Calculated properties

freestanding (001)-oriented antipolar Pbca ZrO2 thin film with a thickness of 5 cation layers, Miller indices referred to a 10.1 × 5.3 × 5.1 Å cell, clean surface
functional: r²SCAN+rVV10
remark: not checked against measurements
mean bond length in cation layer 1 (counted from the surface, mean of both faces): 2.066 Å
mean bond length in cation layer 2 (counted from the surface, mean of both faces): 2.149 Å
mean bond length in cation layer 3 (counted from the surface, mean of both faces): 2.151 Å

unsupported (011) nanosheet comprising 5 cationic layers of orthorhombic Pbcn-Hf0.5Zr0.5O2, hkl relative to a 4.9 Å × 5.7 Å × 5.2 Å cell, alternating Hf and Zr cation planes, unpassivated
functional: r²SCAN+rVV10
remark: not checked against measurements; it may have no barrier to the lower form; only metastable
mean bond length in cation layer 1 (counted from the face with the higher vacuum level): 2.001 Å
mean bond length in cation layer 2 (counted from the face with the higher vacuum level): 2.075 Å
mean bond length in cation layer 3 (counted from the face with the higher vacuum level): 2.084 Å
mean bond length in cation layer 4 (counted from the face with the higher vacuum level): 2.076 Å
mean bond length in cation layer 5 (counted from the face with the higher vacuum level): 2.004 Å